{"formula": "hydroxylated (101) surface of α-cristobalite SiO2, 4.9 OH nm⁻², all single silanols", "case": "reaction O-H* + SiMe3Cl → O-SiMe2Cl* + CH4 (first ligand exchange), 1.63 nm² cell", "xc": "r2SCAN+rVV10", "remark": "other bonds change too", "r(Si-O), bond formed, in the product geometry [Å]": 1.62}
{"formula": "dimer-reconstructed Si(100)-(2×1) surface with each dimer atom capped by one H", "case": "etch step (*Si)2(*SiH)SiH + H2O(g) + NH3(g) → (*Si)2(*SiH)Si(OH) + H2(g) + NH3(g) (H2O replacing H, with NH3 as the proton's relay), 1.18 nm² cell", "xc": "r2SCAN+rVV10", "r(Si–O) for the newly formed bond, product [Å]": 1.66}
{"formula": "amorphous TiO2 with 4.1 OH per nm²", "case": "reaction O-H* + SiMe3(NMe2) → O-SiMe3* + HNMe2 (SiMe3(NMe2) = (dimethylamino)trimethylsilane), 1.46 nm² cell", "xc": "r2SCAN+rVV10", "remark": "one patch of a glass that a learned potential made", "d_Si-O (new bond, product state) [Å]": 1.66}
{"formula": "Si0.5Ge0.5(100)(2×1) with two H per dimer (one on each atom)", "case": "etch step (*Ge)2Si(OH)2 + H2O(g) + H2O(g) → (*Ge)Si(OH)3 + *GeH + H2O(g) (H2O breaking the Si-Ge back bond, with a second H2O as the proton's relay; once the site has reacted with 1 H2O), at the Si that starts bonded to O at 1.64, O at 1.65, Ge at 2.38 and Ge at 2.39 Å, whose 2.38 Å bond breaks, 1.22 nm² cell", "xc": "r2SCAN+rVV10", "remark": "one random arrangement of the alloy", "length of the new silicon–oxygen bond in the reaction product [Å]": 1.64, "length of the new germanium–hydrogen bond in the reaction product [Å]": 1.54}
{"formula": "hydroxylated α-Al2O3(0001), with 15.3 bridging OH per nm²", "case": "reaction O-H* + O-SiH2Cl* → (O)2SiH2* + HCl (later ligand exchange; following O-H* + SiH2Cl2 → O-SiH2Cl* + HCl; the grafted Si is bonded to one O of the surface), 1.37 nm² cell", "xc": "r2SCAN+rVV10", "r(Si-O), bond formed, in the product geometry [Å]": 1.65}
{"formula": "Ge(100)-(2×1), with one OH and one H on each dimer, and every OH on the same side of the row", "case": "reaction O-H* + SiMe3(NMe2) → O-SiMe3* + HNMe2 (first ligand exchange), 1.28 nm² cell", "xc": "r2SCAN+rVV10", "r(Si-O), bond formed, in the product geometry [Å]": 1.66}
{"formula": "amorphous Si3N4 with 4.3 F and 4.3 NH per nm²", "case": "etch step (*N)2SiF2 + H2O(g) → (*N)SiF2(OH) + *NH (H2O breaking the Si-N back bond; once the site has reacted with 1 HF), at a site where one Si atom starts bonded to F at 1.58, F at 1.58, N at 1.73, N at 1.74 Å, 1.16 nm² cell", "xc": "r2SCAN+rVV10", "remark": "its edge-sharing tetrahedra may be unusually reactive; one patch of a glass that a learned potential made; one site of one small amorphous model; the surface is metastable, as it has a lower form", "r(Si–O) for the newly formed bond, product [Å]": 1.62, "r(N–H) for the newly formed bond, product [Å]": 1.01}
{"formula": "Cu2O(100) with 5.6 bridging OH per nm² (a model of copper's native oxide)", "case": "reaction O-H* + SiMe2(NMe2)2 → O-SiMe2(NMe2)* + HNMe2 (SiMe2(NMe2)2 = bis(dimethylamino)dimethylsilane), 1.43 nm² cell", "xc": "r2SCAN+rVV10", "d_Si-O (new bond, product state) [Å]": 1.65}
{"formula": "hydroxylated bixbyite In2O3(111) surface with a bridging OH density of 3.4 nm⁻²", "case": "reaction O-H* + Si2Cl6 → O-Si(SiCl3)Cl2* + HCl (first ligand exchange; SiCl3 = trichlorosilyl), 1.78 nm² cell", "xc": "r2SCAN+rVV10", "remark": "other bonds change too", "r(Si-O), bond formed, in the product geometry [Å]": 1.57}
{"formula": "aminated (001) surface of monoclinic HfO2 with bridging NH2 and OH densities of 3.8 and 3.8 nm⁻², respectively", "case": "reaction SiMe3(NMe2) → SiMe3* + NMe2* (SiMe3(NMe2) = (dimethylamino)trimethylsilane), 1.06 nm² cell", "xc": "r2SCAN+rVV10", "remark": "the slab has a lower form", "d_Si-O (new bond, product state) [Å]": 1.69, "d_N-Hf (new bond, product state) [Å]": 2.16}
{"formula": "OH-terminated β-Ga2O3(010) with 5.8 terminal OH/nm² plus 5.8 bridging OH/nm²", "case": "reaction O-H* + Si2Cl6 → O-Si(SiCl3)Cl2* + HCl (first ligand exchange; SiCl3 = trichlorosilyl), 1.37 nm² cell", "xc": "r2SCAN+rVV10", "r(Si-O), bond formed, in the product geometry [Å]": 1.65}
{"formula": "amorphous InGaZnO4 with 6.9 OH per nm²", "case": "reaction O-H* + O-SiH2(NEt2)* → (O)2SiH2* + HNEt2 (later ligand exchange; following O-H* + SiH2(NEt2)2 → O-SiH2(NEt2)* + HNEt2; the grafted Si is bonded to one O of the surface), 1.16 nm² cell", "xc": "r2SCAN+rVV10", "remark": "may be largely strain; one patch of a glass that a learned potential made", "r(Si-O), bond formed, in the product geometry [Å]": 1.68}